Simulation summary

ZnInGaO$_{4}$ (space group Cmcm), Li incorporated on the Zn sublattice (LiZn), in the growth environment that most promotes this defect
functional: r²SCAN with HSE06 band edges
remark: further charges may be stable
formation energy (charge 0, Fermi level at VBM): 1.31 eV
formation energy (charge -1, Fermi level at VBM): 2.50 eV

Ca$_{3}$SiO (space group Imma), H interstitial defect (H$_{\mathrm{i}}$), in the growth environment that most promotes this defect
functional: r²SCAN with HSE06 band edges
remark: further charges may be stable
formation energy (charge +1, Fermi level at VBM): 0.75 eV
formation energy (charge -1, Fermi level at VBM): 1.87 eV

SrPb (space group Cmcm), (0 0 1) facet, a half-occupied layer of SrPb termination above SrPb
functional: r2SCAN meta-GGA
γ$_{surf}$: 0.63 J/m²

BaSb$_{2}$O$_{6}$ (space group P$\bar{3}$1m), Sb vacancy (VSb), in the growth environment that most promotes this defect
functional: r²SCAN with HSE06 band edges
formation energy with the Fermi level at midgap: 8.00 eV

SrSe2F10 (space group C2/c), (40-1) surface, ending in half a plane of F over SeF, F, F, half a plane of F, Sr, 2 F, F, F, SeF, SeF, F, F, 2 F and Sr, from the bulk band edges
functional: r²SCAN+rVV10
E$_{vac}$ − E$_{CBM}$: 3.05 eV

SrSbS$_{2}$F (space group P$\bar{1}$), H interstitial defect (H$_{\mathrm{i}}$), in the growth environment that most promotes this defect
functional: r²SCAN+rVV10 with HSE06 band edges
remark: further charges may be stable
formation energy with the Fermi level at midgap: 0.77 eV

β-Ga$_{2}$O$_{3}$ (space group C2/m), Li incorporated on the Ga sublattice next to a H interstitial defect (Li$_{\mathrm{Ga}}$–H$_{\mathrm{i}}$)
functional: HSE06 hybrid DFT
spin magnetic moment in the +1 charge state: 2 Bohr magnetons
spin magnetic moment in the 0 charge state: 1 Bohr magnetons
spin magnetic moment in the -1 charge state: 0 Bohr magnetons

NiAs-type RhBi, (0001) facet, a half-occupied layer of Rh termination above Bi
functional: r2SCAN meta-GGA
Rh surface-atom displacement along the outward normal, referenced to the slab center: -0.21 Å